First-principles data

4Hb-tantalum diselenide (P63/mmc, No. 194) | DFT (LDA) (remark: doubtful: it includes the strain energy of another functional's geometry) | formation enthalpy -0.84 eV/atom
WMoO6 (P4/nmm), F substituting for O (next to 1 W), 1 in 24 | DFT-PBEsol (remark: doubtful) | energy of substitution -1.43 eV
rhombohedral Sc3BiO6 (R3, No. 146) | MACE-MPA-0 (machine-learned potential) | formation enthalpy -3.06 eV/atom
rhombohedral SnBiSbTe4 (R3m, No. 160), sheet, 2L | WC | calculated minimum direct band gap 0.407 eV
PbSiGe18 (Pm) | DFT-PBEsol | V/N 23.5 A^3/atom
LiScO2 (P41212), (001) surface, 6.6 Å film | DFT-r2SCAN | electron affinity 1.33 eV
tetragonal ordered In0.2Ga0.8N (I-4, No. 82), neutral helium interstitial defect, relative to the pure elements, supercell of 30 atoms | DFT-PBEsol | defect formation enthalpy ΔH_f 2.05 eV
4H-silicon carbide, neutral antisite carbon on the silicon sublattice (site 2 of 2), -0.75% biaxial strain in the (0001) plane, 32-atom supercell | DFT-PBE | calculated largest gap near E_F 1.460 eV | calculated energy gap between occupied and unoccupied states 1.460 eV; vs measured: undoped SiC (4H, P63mc): band gap = 3.26 eV (indirect)
Au3TaS2Te2 (Cmm2), Bi substituting for Te, under -0.8% of biaxial strain in the (010) plane (on the ordered crystal's own axes), 12.5% Bi | DFT (LDA) | a 8.106 Å | unit cell dimension b 8.735 Å | lattice constant c 5.881 Å | ⟨d⟩ from the doped site to its 4 NNs 2.779 Å | per-atom volume change ΔV/V_0 -0.162 %
orthorhombic Si6C5Ge (Pmm2, No. 25), silicon-site gallium (site 1 of 4), sublattice concentration 1/24 | DFT-r2SCAN | a 3.141 Å | unit cell dimension b 9.790 Å | lattice constant c 4.579 Å | ⟨d⟩ from the doped site to its 4 NNs 2.049 Å | per-atom volume change ΔV/V_0 0.936 %
orthorhombic TaVNbWO8 (Imm2, No. 44) | PET-OMat-S (machine-learned potential) | Hill shear modulus 73.41 GPa | Young's modulus (Voigt–Reuss–Hill average) 194.5 GPa | frequency of the highest optical mode at Γ in the computed cell 767.1 cm^-1
monoclinic ZrSi3O8 (C2, No. 5), oxygen-site nitrogen (site 2 of 4), sublattice concentration 1/16 | DFT-PBEsol | energy of substitution 5.21 eV
monoclinic Hg3S2Te (C2, No. 5), sulfur-site arsenic, sublattice concentration 1/8 | PBE+D3(BJ) | a 7.612 Å | unit cell dimension b 4.161 Å | lattice constant c 9.820 Å | ⟨d⟩ from the doped site to its 2 NNs 2.537 Å | per-atom volume change ΔV/V_0 -1.219 %
Pr (P63/mmc), (0001) surface, 8.3 Å film | DFT-PBEsol (remark: doubtful) | net magnetic moment μ 1.68 μB/atom
Cr3Si (Pm-3n), As substituting for Si, 12.5% As | DFT-PBE | mean density of states in a window of roughly ±0.4 eV centred on E_F 0.728 states/eV per atom
Mo3Se2S4, neutral Se vacancy in a sheet, 36-atom cell | GFN1-xTB (tight binding) | calculated largest gap near E_F 0.910 eV | calculated energy gap between occupied and unoccupied states 0.910 eV
rhombohedral TiCrCN (R3m, No. 160), neutral carbon monovacancy, 28-atom simulation cell | DFT-r2SCAN (remark: not the ground state) | mean density of states in a window of roughly ±0.4 eV centred on E_F 0.349 states/eV per atom | DOS spin polarization near E_F 24.47 % | net spin magnetic moment per cell 16.49 μ_B | maximum atom-resolved spin moment 2.480 μ_B
monoclinic Si4C2SnGe (Pm, No. 6) | DFT-PBE | a 5.141 Å | unit cell dimension b 3.635 Å | lattice constant c 7.286 Å
rhombohedral Mg2CdZnO4 (R-3m, No. 166), neutral zinc monovacancy, 32-atom simulation cell | DFT-PBEsol | average outward displacement of the defect's nearest neighbors 0.103 Å | maximum displacement of a host atom from its unrelaxed position 0.113 Å
MgZnO2 (P3m1), (11-20) surface, 8.2 Å film | DFT-PBEsol | ionization energy 5.84 eV
monoclinic YSc4GaN6 (P2/m, No. 10), scandium-site zirconium (site 1 of 2), 12.5% Zr doping | DFT-PBEsol | a 5.538 Å | unit cell dimension b 3.185 Å | lattice constant c 7.869 Å | ⟨d⟩ from the doped site to its 6 NNs 2.222 Å | per-atom volume change ΔV/V_0 0.558 %
monoclinic Nb3W3C5 (Cm, No. 8) | PET-OMAD-S (machine-learned potential) | compression modulus 301 GPa
YSc2Al2N5 (C2/m), neutral H interstitial, 30-atom cell, from the pure elements | DFT-PBE | defect formation enthalpy ΔH_f 2.31 eV
t-hafnium oxide, neutral copper interstitial defect, 24-atom simulation cell | DFT-PBEsol | maximum displacement of a host atom from its unrelaxed position 0.200 Å